When the bimolecular gas-phase exchange ReCl5 + SiH(CH3)3 → ReHCl4 + SiCl(CH3)3 is calculated with r²SCAN-D4//ωB97X-D3(BJ) (remark: not checked against measurements; strong spin-orbit coupling is left out), the activation enthalpy at 298 K (from separated reactants, triplet path) is 13.0 kJ/mol.

When the gas-phase formation of W(PH2)Cl4 and HCl from WCl5 and PH3 by protonolysis is calculated with PBE0-D3(BJ)//ωB97X-D3(BJ) (remark: the same calculation in ωB97M-V missed its lab check on activation energies; strong spin-orbit coupling is left out), the activation enthalpy at 298 K (from separated reactants, doublet path) is 49.9 kJ/mol.

When the gas-phase abstraction Al(C2H5)3 + NH2 → Al(CH3CH)(C2H5)2 + NH3 is calculated with ωB97M-V//ωB97X-D3(BJ) (remark: this method missed its lab check on activation energies; the saddle lies below the separated products), the activation enthalpy at 298 K (from separated reactants, doublet path) is -62.8 kJ/mol.

When the gas-phase ligand exchange GaF3 + SiCl4 → GaClF2 + SiCl3F is calculated with PBE0-D3(BJ)//ωB97X-D3(BJ) (remark: not checked against measurements), the activation enthalpy at 298 K (from separated reactants, singlet path) is -10.1 kJ/mol.

When the gas-phase protolysis TaH3Cp2 + CH3CH2OH → TaH3(CH3CH2O)Cp + CpH is calculated with PW6B95-D3(BJ)//ωB97X-D3(BJ) (remark: the same calculation in ωB97M-V missed its lab check on activation energies; part of the path wasn't followed, so the barrier may be higher), the activation enthalpy at 298 K (from separated reactants, singlet path) is 138.0 kJ/mol.

When the bimolecular gas-phase exchange MoHCl4 + SiH4 → MoH2Cl3 + SiH3Cl is calculated with ωB97M-V//ωB97X-D3(BJ) (ωB97X-V for some structures) (remark: not checked against measurements), the activation enthalpy at 298 K (from separated reactants, doublet path) is 37.5 kJ/mol.

When the gas-phase ligand exchange between Ta(N(CH3)2)5 and Si2H6 yielding Ta(N(CH3)2)4(SiH3) and SiH3N(CH3)2 is calculated with PBE0-D3(BJ)//ωB97X-D3(BJ) (remark: not checked against measurements), the activation enthalpy at 298 K (from separated reactants, singlet path) is 91.0 kJ/mol.

When the gas-phase abstraction Sc(Me-amd)Cp2 + OH → Sc(CH3NC(CH2)NCH3)Cp2 + H2O (Me-amd: N,N'-dimethylacetamidinate) is calculated with PW6B95-D3(BJ)//ωB97X-D3(BJ) (remark: the same calculation in ωB97M-V missed its lab check on activation energies), the activation enthalpy at 298 K (from separated reactants, doublet path) is -13.2 kJ/mol.

When the gas-phase protolysis WBr5 + CH3CH(CH3)OH → W(CH3CH(CH3)O)Br4 + HBr is calculated with ωB97M-V//ωB97X-D3(BJ) (remark: this method missed its lab check on activation energies; strong spin-orbit coupling is left out), the activation enthalpy at 298 K (from separated reactants, doublet path) is -18.0 kJ/mol.

We ran ωB97M-V//ωB97X-D3(BJ) on the gas-phase ligand exchange MoF5 + SiH2I2 → MoF4I + SiH2FI (remark: not checked against measurements) and found that its activation enthalpy at 298 K (from separated reactants, doublet path) is 10.3 kJ/mol.

We ran PW6B95-D3(BJ)//ωB97X-D3(BJ) on the bimolecular gas-phase exchange GaH2F + SiH4 → GaH3 + SiH3F (remark: not checked against measurements) and found that its activation enthalpy at 298 K (from separated reactants, singlet path) is 16.6 kJ/mol.

When gas-phase abstraction from MoBr4 by SiCl3 to form MoBr3 and SiBrCl3 is calculated with PW6B95-D3(BJ)//ωB97X-D3(BJ) (remark: the same calculation in ωB97M-V missed its lab check on activation energies), the activation enthalpy at 298 K (from separated reactants, quartet path) is -28.4 kJ/mol.

When the gas-phase formation of GeH3N(CH3)2 and H2 from GeH4 and HN(CH3)2 by protonolysis is calculated with PBE0-D3(BJ)//ωB97X-D3(BJ) (remark: the same calculation in ωB97M-V missed its lab check on activation energies), the activation enthalpy at 298 K (from separated reactants, singlet path) is 165.3 kJ/mol.

We ran PW6B95-D3(BJ)//ωB97X-D3(BJ) on the insertion SiH2Cl2(g) + SiHCl(g) → SiH2ClSiHCl2(g) (remark: the same calculation in ωB97M-V missed its lab check on activation energies) and found that its activation enthalpy at 298 K (from separated reactants, singlet path) is -15.2 kJ/mol.

When the gas-phase formation of SiH(OH)3 and HCl from SiHCl(OH)2 and H2O by protonolysis is calculated with ωB97M-V//ωB97X-D3(BJ) (remark: this method missed its lab check on activation energies), the activation enthalpy at 298 K (from separated reactants, singlet path) is 54.0 kJ/mol.

When the gas-phase addition Mo((CH3)3CN)2Cl2 + CH3OH → Mo((CH3)3CNH)((CH3)3CN)(CH3O)Cl2 is calculated with PW6B95-D3(BJ)//ωB97X-D3(BJ) (remark: not checked against measurements), the activation enthalpy at 298 K (from separated reactants, singlet path) is 40.6 kJ/mol.

When the gas-phase reaction MoCp2 + Si(OH)(OSiH3)3 → MoH(OSi(OSiH3)3)Cp2 (second reactant: a molecular model of a lone silanol; surface modeled: silica) is calculated with r²SCAN-D4//ωB97X-D3(BJ) (remark: not checked against measurements), the activation enthalpy at 298 K (from separated reactants, singlet path) is 3.2 kJ/mol.

We ran PBE0-D3(BJ)//ωB97X-D3(BJ) on the gas-phase formation of Rh(OOH)F5 and HF from RhF6 and H2O2 by protonolysis (remark: the same calculation in ωB97M-V missed its lab check on activation energies; part of the path wasn't followed, so the barrier may be higher) and found that its activation enthalpy at 298 K (from separated reactants, quartet path) is -92.1 kJ/mol.

When the bimolecular gas-phase exchange Sn(CH3)4 + SiH2Cl2 → Sn(CH3)3Cl + SiH2ClCH3 is calculated with ωB97M-V//ωB97X-D3(BJ) (remark: not checked against measurements; part of the path wasn't followed, so the barrier may be higher), the activation enthalpy at 298 K (from separated reactants, singlet path) is 144.0 kJ/mol.

When the gas-phase oxygen atom transfer (OAT) reaction of Rh(CH2CHCH2)(CO)2 with N2O forming RhO(CH2CHCH2)(CO)2 and N2 is calculated with CCSD(T)//ωB97X-D3(BJ) (remark: the same calculation in ωB97M-V missed its lab check on activation energies; part of the path wasn't followed, so the barrier may be higher; a far lower saddle may exist; its basis overbinds saddles with such heavy atoms, so the barrier is probably too low), the activation enthalpy at 298 K (from separated reactants, singlet path) is 162.4 kJ/mol.

When the bimolecular gas-phase exchange CoCl2 + Si2H6 → CoHCl + SiH3SiH2Cl is calculated with PW6B95-D3(BJ)//ωB97X-D3(BJ) (remark: not checked against measurements; the saddle lies below the separated products), the activation enthalpy at 298 K (from separated reactants, quartet path) is 37.5 kJ/mol.

When the homogeneous gas reaction RhH(PF3)4 + Cl → Rh(PF3)4 + HCl (abstraction by Cl) is calculated with PW6B95-D3(BJ)//ωB97X-D3(BJ) (remark: the same calculation in ωB97M-V missed its lab check on activation energies), the activation enthalpy at 298 K (from separated reactants, doublet path) is -71.1 kJ/mol.

We ran ωB97M-V//ωB97X-D3(BJ) on the gas-phase ligand exchange via proton transfer NbBr5 + (CH3)2NNH2 → Nb(CH3N(CH3)NH)Br4 + HBr (remark: this method missed its lab check on activation energies) and found that its activation enthalpy at 298 K (from separated reactants, singlet path) is -18.8 kJ/mol.

We ran ωB97M-V//ωB97X-D3(BJ) on the bimolecular gas-phase exchange PtF6 + Ga(CH3)3 → Pt(CH3)F5 + Ga(CH3)2F (remark: not checked against measurements; the saddle lies below the separated products; a far lower saddle may exist; strong spin-orbit coupling is left out) and found that its activation enthalpy at 298 K (from separated reactants, triplet path) is -293.8 kJ/mol.